Q: What does transition-state theory on rev-vdW-DF2//r2SCAN+rVV10 give for the reaction [C4H7O]* + HfCl4 → Cl* + [C4H7O]HfCl3* at a full inhibitor layer of butanal (bound by butanal → C4H7O* + ½ H2; 5.9 per nm²) on pristine Mo(110) (1.54 nm² cell, gas at 10 Pa) (remark: not checked against measurements; a higher saddle may lie on the way; an unconfirmed saddle; the product can fall back, so it assumes a further step that takes 1 s; with estimated vibrations)?
A: The log10 of net reaction events per site per second at 150 °C, disregarding competing reactions is -19.8, the log10 of net reaction events per site per second at 250 °C, disregarding competing reactions is -18.4 and the log10 of net reaction events per site per second at 350 °C, disregarding competing reactions is -17.6.